Within r2SCAN, an AlHf8(110) slab (I4/mmm, tetragonal) (13.2 Å thick film) is found to have a mean distance to the nearest neighbour of 3.010 Å, a distance between the film's outermost nuclei of 10.88 Å and a shortest distance between two atoms of 2.955 Å.